{"compound": "Ga4AsP3", "space_group": "Cm", "method": "r²SCAN", "shear modulus (Hill average) [GPa]": 54.54, "Young's modulus (Hill average) [GPa]": 134.4, "highest zone-centre vibration of the computed cell [cm⁻¹]": 364.7, "energy of mixing from GaAs and GaP in the P63mc structure [meV/atom]": 6.815, "Poisson's ratio (Hill average)": 0.232, "Vickers hardness (empirical estimate) [GPa]": 8.235}
{"compound": "Pd2AlIn3", "space_group": "Pn-3m", "method": "PET-OMAD-S (machine-learned potential)", "shear modulus (Hill average) [GPa]": 24.32, "Young's modulus (Hill average) [GPa]": 67.06, "highest zone-centre vibration of the computed cell [cm⁻¹]": 206.7, "energy of mixing from PdAl2 and PdIn2 in the Fm-3m structure [meV/atom]": 48.25, "Poisson's ratio (Hill average)": 0.379, "longitudinal speed of sound in a polycrystal [km/s]": 3.965}
{"compound": "CdHgZn2Se3Te", "space_group": "P1", "method": "Stillinger-Weber (force field)", "shear modulus (Hill average) [GPa]": 26.93, "Young's modulus (Hill average) [GPa]": 70.25, "highest zone-centre vibration of the computed cell [cm⁻¹]": 311.4, "energy of mixing from Cd2Zn2Se3Te and Hg2Zn2Se3Te in the C2 structure [meV/atom]": -0.077, "Poisson's ratio (Hill average)": 0.304, "longitudinal speed of sound in a polycrystal [km/s]": 3.901}
{"compound": "TiNiSi2", "space_group": "P4/nmm", "method": "PET-OMAD-S (machine-learned potential)", "shear modulus (Hill average) [GPa]": 90.61, "Young's modulus (Hill average) [GPa]": 223.2, "elastic constant C11 [GPa]": 237.8, "elastic constant C12 [GPa]": 113.0, "elastic constant C13 [GPa]": 87.01, "elastic constant C33 [GPa]": 205.8}
{"compound": "Be2Hg4Se5Te", "space_group": "P3m1", "method": "PET-OMAD-S (machine-learned potential)", "shear modulus (Hill average) [GPa]": 15.34, "Young's modulus (Hill average) [GPa]": 41.85, "elastic constant C11 [GPa]": 59.84, "elastic constant C12 [GPa]": 39.77, "elastic constant C13 [GPa]": 41.28, "elastic constant C33 [GPa]": 117.1}
{"compound": "SrPtO3", "space_group": "Cmcm", "method": "r²SCAN", "shear modulus (Hill average) [GPa]": 76.30, "Young's modulus (Hill average) [GPa]": 197.9, "Poisson's ratio (Hill average)": 0.297, "longitudinal speed of sound in a polycrystal [km/s]": 5.495, "transverse speed of sound in a polycrystal [km/s]": 2.952}
{"compound": "Pb5HgTe6", "space_group": "C2/m", "method": "PET-MAD-S 1.6 (machine-learned potential)", "shear modulus (Hill average) [GPa]": 15.66, "Young's modulus (Hill average) [GPa]": 41.36, "Poisson's ratio (Hill average)": 0.320, "longitudinal speed of sound in a polycrystal [km/s]": 2.699, "transverse speed of sound in a polycrystal [km/s]": 1.388, "elastic Debye temperature [K]": 142.7}
{"compound": "TiNbWAg", "space_group": "Pmmm", "method": "MACE-MPA-0 (machine-learned potential)", "shear modulus (Hill average) [GPa]": 52.05, "Young's modulus (Hill average) [GPa]": 140.3, "Poisson's ratio (Hill average)": 0.348, "longitudinal speed of sound in a polycrystal [km/s]": 4.558, "transverse speed of sound in a polycrystal [km/s]": 2.203, "elastic Debye temperature [K]": 288.1}